Task: estimate the DFT (r2SCAN) result for Au₂Cd₃In (Pmc2₁).
Answer: total magnetic moment per atom 0.00 μB per atom

Q: What does DFT (r2SCAN) give for SSiTe (Pbcm)?
A: The total magnetic moment per atom is 0.00 μB per atom.

Q: What does DFT (PBEsol) give for N₄ScZr₃ (Pm3̄m)?
A: The total magnetic moment per atom is 0.00 μB per atom.

Task: estimate the DFT (PBEsol) result for S₃Sr₂Zn (Pnma).
Answer: total magnetic moment per atom 0.00 μB per atom